Simulation summary

Task: estimate the r2SCAN result for the 108 O atoms in amorphous InGaO_x (In/Ga = 3/1) (defect-free, quenched sample 7) (remark: not checked against measurements; a learned potential made the glass).
Answer: width (standard deviation) of the distribution of initial-state 1s shifts over oxygen atoms 0.30 eV, lowest initial-state O 1s BE shift relative to the site average -0.90 eV and largest positive deviation of the initial-state O 1s core-electron binding energy (CEBE) from its mean over the atoms 0.94 eV

Q: What does r2SCAN give for the 102 O atoms in amorphous In-Ga-Zn-O (In:Ga:Zn = 2:3:1) (defect-free, quenched sample 7) (remark: not checked against measurements; a learned potential made the glass)?
A: The width (standard deviation) of the distribution of initial-state 1s shifts over oxygen atoms is 0.35 eV, the lowest initial-state O 1s BE shift relative to the site average is -0.82 eV and the largest positive deviation of the initial-state O 1s core-electron binding energy (CEBE) from its mean over the atoms is 0.70 eV.